First-principles data

At the DFT (r2SCAN) level, AlCo4La2Ge3 (P-4m2, #115) shows a formation enthalpy of -0.4 eV atom⁻¹.

According to r2SCAN+rVV10, RbCd2InBr6 (C2/c) has a formation enthalpy of -1.1 eV atom⁻¹.

According to DFT (r2SCAN), Au3Ra4 (C2/m, #12) has a formation enthalpy of -0.6 eV atom⁻¹.

At the r2SCAN+rVV10 level, Cs2MnTaS4 (Fddd) shows a formation enthalpy of -1.3 eV atom⁻¹.

At the r2SCAN+rVV10 level, Fr2ThBr6 (Fm-3m) shows a formation enthalpy of -2.1 eV atom⁻¹.

At the DFT (r2SCAN) level, Ca5Ag2Ga (I4/mcm) shows a formation enthalpy of -0.3 eV atom⁻¹.

According to DFT (r2SCAN), CrCuO4 (C2/c, #15) has a formation enthalpy of -1.4 eV atom⁻¹.

At the DFT (r2SCAN) level, Os2SrRb2O7 (I4/mmm, #139) shows a formation enthalpy of -1.7 eV atom⁻¹.